Simulation summary

Crystal  System  Functional  Remark  ¹⁷O NMR quadrupolar coupling parameter C_Q [MHz]
InGaZnO₄ in a low-density amorphous state at 5.53 g/cm³  O atom (bonded to 2 In and 2 Zn; 3.95 Å from the defect) at interstitial H (charge -1; as a hydroxyl; nearest metals Zn at 2.4 Å, Zn at 2.5 Å, Zn at 2.6 Å, In at 3.3 Å and Ga at 3.4 Å)  HSE06 on r²SCAN geometries  such values missed their lab check; a learned potential made the glass; it may ionize in a larger cell; metals trap two of the electrons, and in HSE06 such forms are almost never as stable as charge +1; includes a lasting rearrangement of the glass  1.98